Calculated properties

With PBEsol on HSE06 geometries, we obtain for Au_{Ge} in diamond-cubic germanium in Fd-3m (at the measured lattice, charge 0, spin 1/2, about Cs symmetry, nucleus: Ge with 4 Ge at 2.43 to 2.46 Å, 4.73 Å from the atom with the most spin, mean of 2 alike) (remark: sensitive to the k-mesh; rough, as it's sensitive to the k-mesh; the isotropic part lacks core polarization) an isotropic component of the germanium-73 hyperfine tensor of -4.87 MHz and a ⁷³Ge anisotropic hf coupling A_aniso (A∥ = A_iso + 2A_aniso) of -0.93 MHz. Calculations on the Al_{La}–Ge_{La} center in hexagonal lanthanum(III) oxide in P-3m1 (charge 0, spin 1/2, about C1 symmetry, nucleus: Ge with 3 O at 1.80 to 1.83 Å, part of the defect and with the most spin) with r2SCAN on HSE06 geometries (remark: this charge is never the stable one; the isotropic part lacks core polarization) yield an isotropic component of the germanium-73 hyperfine tensor of -547 MHz and a ⁷³Ge anisotropic hf coupling A_aniso (A∥ = A_iso + 2A_aniso) of -18.8 MHz. With r2SCAN on HSE06 geometries, we obtain for As_{Ge} in rutile germanium oxide in P42/mnm (charge 0, spin 1/2, about D2h symmetry, nucleus: Ge with 6 O at 1.87 to 1.92 Å, 2.9 Å from the atom with the most spin, mean of 2 alike) (remark: this charge is never the stable one; the isotropic part lacks core polarization) an isotropic component of the germanium-73 hyperfine tensor of -25.8 MHz and a ⁷³Ge anisotropic hf coupling A_aniso (A∥ = A_iso + 2A_aniso) of 0.03 MHz. With DD-PBE0 on HSE06 geometries, we obtain for Ta_{Si} in zinc blende Si0.5Ge0.5 (an ordered alloy, charge 0, spin 1/2, about D2d symmetry, nucleus: Ge with 4 Si at 2.39 to 2.40 Å, 6.07 Å from the atom with the most spin, mean of 8 alike) (remark: the isotropic part lacks core polarization) an isotropic component of the germanium-73 hyperfine tensor of -0.42 MHz and a ⁷³Ge anisotropic hf coupling A_aniso (A∥ = A_iso + 2A_aniso) of -0.10 MHz.